When the HfCoNiSi2 (100) surface (space group I-4m2) (7.5 Å thin film) is calculated with PBE, the D(E) averaged from about 0.2 eV below to about 0.2 eV above EF is 0.775 states/eV per atom.